DFT results

CuAu-type InGaP2; DFT-r2SCAN; D_calc: 4.469 g cm⁻³; ⟨d_NN⟩: 2.426 Å; average bond length from In to its 4 closest atoms: 2.532 Å; average bond length from Ga to its 4 closest atoms: 2.390 Å
C15 LaMg2; DFT-r2SCAN; D_calc: 3.664 g cm⁻³; ⟨d_NN⟩: 3.288 Å; lattice parameter along the a axis: 8.793 Å; average of the 6 shortest interatomic distances from the Mg site: 3.109 Å [expt.: density = 3.677 g/cm³, a = 8.73 Å (C15)]
HgAlGaSe2 (C2/m); DFT-PBEsol; D_calc: 5.701 g cm⁻³; ⟨d_NN⟩: 2.693 Å; lattice parameter along the a axis: 22.15 Å; unit-cell parameter b: 3.728 Å; lattice parameter c: 6.453 Å; ∠(a, c) of the conventional cell: 95.55 °
Ti4Ag3Hg (I4/mmm); DFT-r2SCAN; D_calc: 8.653 g cm⁻³; ⟨d_NN⟩: 2.847 Å; lattice parameter along the a axis: 5.694 Å; lattice parameter c: 8.473 Å; average of the 12 shortest interatomic distances from the Ag site: 2.897 Å
TiPtZn (Cmcm); DFT-r2SCAN; D_calc: 11.12 g cm⁻³; ⟨d_NN⟩: 2.605 Å; lattice parameter along the a axis: 4.285 Å; unit-cell parameter b: 8.349 Å; lattice parameter c: 5.147 Å; average of the 15 shortest interatomic distances from the Ti site: 2.979 Å
La2Rh (Fm-3m); DFT-PBEsol; D_calc: 7.471 g cm⁻³; ⟨d_NN⟩: 3.018 Å; lattice parameter along the a axis: 6.969 Å; average of the 4 shortest interatomic distances from the La site: 3.018 Å
KAgTiF6 (P312); DFT-r2SCAN; D_calc: 3.312 g cm⁻³; ⟨d_NN⟩: 2.030 Å; lattice parameter along the a axis: 5.915 Å; average of the 6 shortest interatomic distances from the Ti site: 1.877 Å
HgTe (F-43m), (110) biaxial strain, ε = +1.5%; DFT-r2SCAN; D_calc: 7.549 g cm⁻³; ⟨d_NN⟩: 2.859 Å; min. Hg–1NN distance: 2.859 Å; longest Hg–X distance (X = first-shell neighbor): 2.867 Å; relative change in the (110) interplanar spacing: -1.366 % [expt.: unstrained HgTe (F-43m): density = 8.081 g/cm³ (single crystal, 290 K)]
InSb, [001] axis strained uniaxially by +2.4%; DFT-r2SCAN; D_calc: 5.530 g cm⁻³; ⟨d_NN⟩: 2.847 Å; min. In–1NN distance: 2.847 Å; longest In–X distance (X = first-shell neighbor): 2.847 Å; average strain perpendicular to the loading direction: -0.758 % [expt.: unstrained InSb (zincblende, F-43m): density = 5.7751 g/cm³ (300 K)]
Rb2TiBr6 (I4/m); DFT-PBEsol; D_calc: 4.119 g cm⁻³; ⟨d_NN⟩: 2.757 Å; lattice parameter along the a axis: 7.352 Å; lattice parameter c: 10.41 Å; average of the 6 shortest interatomic distances from the Ti site: 2.502 Å
TiN (P6_3/mmc); DFT-r2SCAN; D_calc: 5.234 g cm⁻³; ⟨d_NN⟩: 2.143 Å; lattice parameter along the a axis: 2.970 Å; lattice parameter c: 5.138 Å; average of the 6 shortest interatomic distances from the Ti site: 2.143 Å [expt.: TiN (cubic, Fm-3m): density = 5.44 g/cm³ (theoretical (X-ray) density)]
Mg2STe (R3m); DFT-r2SCAN; D_calc: 3.103 g cm⁻³; ⟨d_NN⟩: 2.562 Å; lattice parameter along the a axis: 4.282 Å; lattice parameter c: 42.11 Å; average of the 4 shortest interatomic distances from the Mg site: 2.633 Å
Si2Se3O (C2); DFT-r2SCAN; D_calc: 3.590 g cm⁻³; ⟨d_NN⟩: 1.958 Å; lattice parameter along the a axis: 10.00 Å; unit-cell parameter b: 6.013 Å; lattice parameter c: 5.461 Å; ∠(a, c) of the conventional cell: 119.5 °
In2Au2Ag (P-3m1); DFT-r2SCAN; D_calc: 11.45 g cm⁻³; ⟨d_NN⟩: 2.781 Å; lattice parameter along the a axis: 4.667 Å; lattice parameter c: 5.623 Å; average of the 6 shortest interatomic distances from the Ag site: 2.887 Å
full-Heusler TaFe2Al; DFT-r2SCAN; D_calc: 10.51 g cm⁻³; ⟨d_NN⟩: 2.540 Å; lattice parameter along the a axis: 5.867 Å; average of the 8 shortest interatomic distances from the Ta site: 2.540 Å
SrScAg5 (I-4m2); DFT-r2SCAN; D_calc: 7.506 g cm⁻³; ⟨d_NN⟩: 2.859 Å; lattice parameter along the a axis: 7.331 Å; lattice parameter c: 5.531 Å; average of the 10 shortest interatomic distances from the Sc site: 2.951 Å